formula	symmetry	method	result
Li5Sn2	#166	r²SCAN+rVV10	net magnetization 0.00 Bohr magnetons per atom
GaSiTa4	#124	r2SCAN	modulus of elasticity in shear 128 GPa; E-modulus 320 GPa
auricupride (AuCu3)	-	r2SCAN	r.m.s. velocity on the Fermi surface 10.31 10⁵ m/s; ħω_p,a 7.58 eV; plasma energy along the b direction 7.58 eV; Drude plasma frequency for E ∥ c 7.58 eV
LuO4Y	#8	HSE06	formation energy -3.04 eV/atom